Q: What does DLPNO-CCSD(T)/CBS//B3LYP-D4 plus ωB97M-V/SMD solvation give for the aqueous reaction H2O + Si(OH)(PH2)(SiH3)2 → Si(OH)2(PH2)(SiH3) + SiH4 (undissociated molecules at 1 mol/L in pure water, no explicit solvent) (remark: checked against only a few measurements)?
A: The reaction Gibbs energy ΔrG at 25 °C is -100.8 kJ mol⁻¹.

Q: What does PBEsol + a wind-force scattering model give for the jump of one matrix aluminum atom into an adjacent vacant aluminum site in Al3Ir (P63/mmc, No. 194) (2.76 Å hop from the Al 4f site to a symmetry-equivalent site, Δr = (0.33, 0.67, -0.16) in fractional coordinates) (remark: the same calculation in r2SCAN missed its lab check; the lattice has imaginary phonons in one or more functionals; the scattering model may not suit this case; its sign is often wrong in transition metals)?
A: The wind effective charge–resistivity product K for current along the hop direction (negative if the atom is pushed with the electrons) is 150 uOhm cm.